Calculated properties

When the (111) face of Sc6Sn2N (Fm-3m) (d_slab = 5.1 Å) is calculated with DFT (r2SCAN), the avg. NN distance r_NN is 2.423 Å, the extent of the slab's atomic coordinates along the surface normal is 2.679 Å and the separation of the closest pair of atoms is 2.207 Å.
We ran DFT (r2SCAN) on the (010) surface of BaCu2Ga5 (Immm) (10.6 Å film) and found that its avg. NN distance r_NN is 2.558 Å, its extent of the slab's atomic coordinates along the surface normal is 9.559 Å and its separation of the closest pair of atoms is 2.323 Å.
We ran DFT (r2SCAN) on the (001) face of Sc2SiSe (Cmcm) (d_slab = 7.4 Å) and found that its avg. NN distance r_NN is 2.620 Å, its extent of the slab's atomic coordinates along the surface normal is 6.107 Å and its separation of the closest pair of atoms is 2.426 Å.
We ran DFT (PBEsol) on the (010) face of InGeTe3 (P2_1/m) (d_slab = 10.6 Å) and found that its avg. NN distance r_NN is 2.761 Å, its extent of the slab's atomic coordinates along the surface normal is 9.064 Å and its separation of the closest pair of atoms is 2.683 Å.
We ran DFT (r2SCAN) on the (010) surface of Na2PtS2 (Immm) (6.6 Å film) and found that its avg. NN distance r_NN is 2.489 Å, its extent of the slab's atomic coordinates along the surface normal is 5.439 Å and its separation of the closest pair of atoms is 2.354 Å.
We ran DFT (r2SCAN) on the (110) face of Hf2Au3Cu (P4mm) (d_slab = 4.9 Å) and found that its avg. NN distance r_NN is 2.766 Å, its extent of the slab's atomic coordinates along the surface normal is 2.660 Å and its separation of the closest pair of atoms is 2.698 Å.
When the (100) surface of TiCo8 (I4/mmm) (11.2 Å film) is calculated with DFT (r2SCAN) (remark: doubtful), the avg. NN distance r_NN is 2.402 Å, the extent of the slab's atomic coordinates along the surface normal is 9.784 Å and the separation of the closest pair of atoms is 2.310 Å.
When the (11-20) face of SrNiAl2 (R-3m) (d_slab = 12.5 Å) is calculated with DFT (r2SCAN), the avg. NN distance r_NN is 2.633 Å, the extent of the slab's atomic coordinates along the surface normal is 11.18 Å and the separation of the closest pair of atoms is 2.331 Å.
When the (10-10) face of Pb5SnS4Se2 (P-3m1) (d_slab = 7.3 Å) is calculated with DFT (r2SCAN), the avg. NN distance r_NN is 2.748 Å, the extent of the slab's atomic coordinates along the surface normal is 6.550 Å and the separation of the closest pair of atoms is 2.618 Å.
We ran DFT (PBEsol) on a (110) film of ZrTiCu (about 9 Å thick, with Ag for the outermost Cu) and found that its avg. NN distance r_NN is 2.693 Å, its thickness between the outermost atoms is 6.754 Å and its shortest interatomic distance between a substituted site and the remainder of the film is 2.666 Å.
When the (100) face of cerium disulfide (P4/nmm) (d_slab = 8.0 Å) is calculated with DFT (r2SCAN), the avg. NN distance r_NN is 2.705 Å, the extent of the slab's atomic coordinates along the surface normal is 8.670 Å and the separation of the closest pair of atoms is 2.589 Å.
We ran DFT (r2SCAN) on the (110) face of MgAuAg3 (Cmcm) (d_slab = 7.9 Å) and found that its avg. NN distance r_NN is 2.815 Å, its extent of the slab's atomic coordinates along the surface normal is 7.361 Å and its separation of the closest pair of atoms is 2.780 Å.
When the (110) surface of Ti5Ni3 (P4/mmm) (6.3 Å film) is calculated with DFT (r2SCAN), the avg. NN distance r_NN is 2.486 Å, the extent of the slab's atomic coordinates along the surface normal is 4.490 Å and the separation of the closest pair of atoms is 2.400 Å.
When the (10-11) face of BaGa3 (P6_3/mmc) (d_slab = 14.5 Å) is calculated with DFT (r2SCAN), the avg. NN distance r_NN is 2.863 Å, the extent of the slab's atomic coordinates along the surface normal is 13.36 Å and the separation of the closest pair of atoms is 2.633 Å.
When the (100) face of CdZn2SSe2 (I-4m2) (d_slab = 4.0 Å) is calculated with hybrid DFT (HSE06), the avg. NN distance r_NN is 2.361 Å, the extent of the slab's atomic coordinates along the surface normal is 3.561 Å and the separation of the closest pair of atoms is 2.249 Å.
We ran DFT (r2SCAN) on the (11-20) face of Pt3NiAl5 (P3m1) (d_slab = 8.3 Å) and found that its avg. NN distance r_NN is 2.450 Å, its extent of the slab's atomic coordinates along the surface normal is 6.563 Å and its separation of the closest pair of atoms is 2.397 Å.
We ran HSE06+D3 on an atomically thin sheet of Hf3Se4Te2 (C2/m) (2 ML) and found that its avg. NN distance r_NN is 2.705 Å, its thickness between the outermost atoms is 10.18 Å and its average spacing between neighboring layers is 6.595 Å.
When the (010) surface of In2ZrF6 (C2/m) (7.7 Å film) is calculated with hybrid DFT (HSE06), the avg. NN distance r_NN is 2.084 Å, the extent of the slab's atomic coordinates along the surface normal is 6.314 Å and the separation of the closest pair of atoms is 1.932 Å.
When the (100) face of Fe2Co5Ge (Pbam) (d_slab = 4.9 Å) is calculated with DFT (PBEsol), the avg. NN distance r_NN is 2.328 Å, the extent of the slab's atomic coordinates along the surface normal is 4.016 Å and the separation of the closest pair of atoms is 2.301 Å.
We ran DFT (r2SCAN) on the (100) face of Pd2CuIn (I4/mmm) (d_slab = 6.1 Å) and found that its avg. NN distance r_NN is 2.667 Å, its extent of the slab's atomic coordinates along the surface normal is 4.380 Å and its separation of the closest pair of atoms is 2.635 Å.
We ran DFT (r2SCAN) on the (100) surface of BaPt4Si4 (I4/m) (16.9 Å film) and found that its avg. NN distance r_NN is 2.478 Å, its extent of the slab's atomic coordinates along the surface normal is 15.49 Å and its separation of the closest pair of atoms is 2.320 Å.
When the (010) face of La2OS2 (Cmc2_1) (d_slab = 15.3 Å) is calculated with hybrid DFT (HSE06), the avg. NN distance r_NN is 2.561 Å, the extent of the slab's atomic coordinates along the surface normal is 13.76 Å and the separation of the closest pair of atoms is 2.228 Å.
We ran DFT (r2SCAN) on the (311) face of CaTl3 (Pm-3m) (d_slab = 8.6 Å) and found that its avg. NN distance r_NN is 3.084 Å, its extent of the slab's atomic coordinates along the surface normal is 6.297 Å and its separation of the closest pair of atoms is 3.020 Å.
We ran r2SCAN+D3(BJ) on an atomically thin sheet of HfTiS2Se2 (Pm) (1L) and found that its avg. NN distance r_NN is 2.498 Å, its thickness between the outermost atoms is 2.993 Å, its a is 3.597 Å and its cell parameter along the b axis is 6.220 Å.
We ran DFT (r2SCAN) on the (110) surface of AgInSn (F-43m) (9.3 Å film) and found that its avg. NN distance r_NN is 2.861 Å, its extent of the slab's atomic coordinates along the surface normal is 7.175 Å and its separation of the closest pair of atoms is 2.813 Å.
When the (11-20) face of Co4NiCu2 (R-3m) (d_slab = 6.2 Å) is calculated with DFT (PBEsol), the avg. NN distance r_NN is 2.364 Å, the extent of the slab's atomic coordinates along the surface normal is 4.919 Å and the separation of the closest pair of atoms is 2.323 Å.
When the (110) face of VMo4Ir5 (P4/mmm) (d_slab = 7.7 Å) is calculated with DFT (r2SCAN), the avg. NN distance r_NN is 2.606 Å, the extent of the slab's atomic coordinates along the surface normal is 5.665 Å and the separation of the closest pair of atoms is 2.558 Å.
We ran hybrid DFT (HSE06) on the (010) face of CdSnHg2Se4 (Pmn2_1) (d_slab = 15.0 Å) and found that its avg. NN distance r_NN is 2.652 Å, its extent of the slab's atomic coordinates along the surface normal is 13.29 Å and its separation of the closest pair of atoms is 2.605 Å.
When the (010) face of Pb3SSe2 (C2/c) (d_slab = 19.2 Å) is calculated with DFT (r2SCAN), the avg. NN distance r_NN is 2.909 Å, the extent of the slab's atomic coordinates along the surface normal is 17.40 Å and the separation of the closest pair of atoms is 2.791 Å.
When the (100) surface of Co2NiAgAl4 (Cmmm) (6.0 Å film) is calculated with DFT (r2SCAN), the avg. NN distance r_NN is 2.422 Å, the extent of the slab's atomic coordinates along the surface normal is 5.344 Å and the separation of the closest pair of atoms is 2.342 Å.
We ran DFT (PBEsol) on a slab cut parallel to the (010) plane of LaRu2B2 (thickness of about 9 Å, with substitution of the outermost La by Y) and found that its avg. NN distance r_NN is 2.177 Å, its thickness between the outermost atoms is 7.457 Å and its shortest interatomic distance between a substituted site and the remainder of the film is 2.729 Å.
When the (010) surface of AgAlS2 (Pna21) (15.7 Å film) is calculated with hybrid DFT (HSE06), the avg. NN distance r_NN is 2.305 Å, the extent of the slab's atomic coordinates along the surface normal is 14.98 Å and the separation of the closest pair of atoms is 2.129 Å.